First-principles data

Crystal; Symmetry; Theory; Result
BaSr2Y6O12; P-6; r²SCAN; "barium electric field gradient (Vzz) 26.1 ×10²¹ V/m²; ηQ(Ba) 0.00; absolute value of the nuclear quadrupole coupling constant of barium 149 MHz; highest NQR transition frequency for Ba 74.4 MHz"
Ca5LaTl6; Cmmm; r²SCAN; "lanthanum electric field gradient (Vzz) -1.65 ×10²¹ V/m²; ηQ(La) 0.74; absolute value of the nuclear quadrupole coupling constant of lanthanum 8.21 MHz; highest NQR transition frequency for La 1.66 MHz"
Sc6SiS4; Cmcm; r²SCAN; "silicon electric field gradient (Vzz) 2.73 ×10²¹ V/m²; ηQ(Si) 0.76"
BaPt₂BiSb; P2₁/m; r2SCAN+rVV10; "barium electric field gradient (Vzz) -4.65 ×10²¹ V/m²; ηQ(Ba) 0.73; absolute value of the nuclear quadrupole coupling constant of barium 26.5 MHz; highest NQR transition frequency for Ba 14.4 MHz; bismuth electric field gradient (Vzz) 12.7 ×10²¹ V/m²; ηQ(Bi) 0.10"
CuAuZn; I4mm; r²SCAN; "copper electric field gradient (Vzz) -1.15 ×10²¹ V/m²; ηQ(Cu) 0.00; absolute value of the nuclear quadrupole coupling constant of copper 6.14 MHz; highest NQR transition frequency for Cu 3.07 MHz; zinc electric field gradient (Vzz) -0.51 ×10²¹ V/m²; ηQ(Zn) 0.00"
K₃NaTh₂O₆; C2/c; r²SCAN; "sodium electric field gradient (Vzz) 0.77 ×10²¹ V/m²; ηQ(Na) 0.10; absolute value of the nuclear quadrupole coupling constant of sodium 1.92 MHz; highest NQR transition frequency for Na 0.964 MHz"
LaCuSnSe₂S; Cmcm; r²SCAN; "sulfur electric field gradient (Vzz) -6.66 ×10²¹ V/m²; ηQ(S) 0.86; absolute value of the nuclear quadrupole coupling constant of sulfur 11.2 MHz; highest NQR transition frequency for S 6.24 MHz"
Rb₃Y₃TiSe₈; R3̄m; r2SCAN+rVV10; "titanium electric field gradient (Vzz) -0.09 ×10²¹ V/m²; ηQ(Ti) 0.00; absolute value of the nuclear quadrupole coupling constant of titanium 0.540 MHz; highest NQR transition frequency for Ti 0.116 MHz"
RbLiCeBr₆; P3̄1c; r2SCAN+rVV10; "rubidium electric field gradient (Vzz) -1.23 ×10²¹ V/m²; ηQ(Rb) 0.00; absolute value of the nuclear quadrupole coupling constant of rubidium 3.98 MHz; highest NQR transition frequency for Rb 1.99 MHz; lithium electric field gradient (Vzz) -0.01 ×10²¹ V/m²; ηQ(Li) 0.00"
HoNi4As2; P42/mnm; r²SCAN; "nickel electric field gradient (Vzz) -1.56 ×10²¹ V/m²; ηQ(Ni) 0.01; absolute value of the nuclear quadrupole coupling constant of nickel 6.11 MHz; highest NQR transition frequency for Ni 3.06 MHz; arsenic electric field gradient (Vzz) 6.71 ×10²¹ V/m²; ηQ(As) 0.73"
La₄Sn₂Bi; I4̄2d; r²SCAN; "lanthanum electric field gradient (Vzz) -5.24 ×10²¹ V/m²; ηQ(La) 0.24; absolute value of the nuclear quadrupole coupling constant of lanthanum 26.1 MHz; highest NQR transition frequency for La 5.56 MHz; tin electric field gradient (Vzz) 5.28 ×10²¹ V/m²; ηQ(Sn) 0.58"
Sr₂CuIn₇; P4̄m2; r²SCAN; "strontium electric field gradient (Vzz) 1.84 ×10²¹ V/m²; ηQ(Sr) 0.94; absolute value of the nuclear quadrupole coupling constant of strontium 13.6 MHz; highest NQR transition frequency for Sr 2.09 MHz; copper electric field gradient (Vzz) -1.86 ×10²¹ V/m²; ηQ(Cu) 0.00"
Mg3Rh4Bi; R-3m; r²SCAN; "bismuth electric field gradient (Vzz) -2.71 ×10²¹ V/m²; ηQ(Bi) 0.00; absolute value of the nuclear quadrupole coupling constant of bismuth 27.7 MHz; highest NQR transition frequency for Bi 4.61 MHz"
Cu2MgS2; P-3m1; r²SCAN; "copper electric field gradient (Vzz) 0.32 ×10²¹ V/m²; ηQ(Cu) 0.00; absolute value of the nuclear quadrupole coupling constant of copper 1.68 MHz; highest NQR transition frequency for Cu 0.841 MHz; magnesium electric field gradient (Vzz) 0.154 ×10²¹ V/m²; ηQ(Mg) 0.00"
Y₂HfZrAs₄; P2/m; r²SCAN; "hafnium electric field gradient (Vzz) -3.55 ×10²¹ V/m²; ηQ(Hf) 0.06; absolute value of the nuclear quadrupole coupling constant of hafnium 289 MHz; highest NQR transition frequency for Hf 61.9 MHz; zirconium electric field gradient (Vzz) -1.61 ×10²¹ V/m²; ηQ(Zr) 0.01"
C₁₅H₁₅FN₄O₄; P1̄; r2SCAN+rVV10; "fluorine electric field gradient (Vzz) 27.1 ×10²¹ V/m²; ηQ(F) 0.17"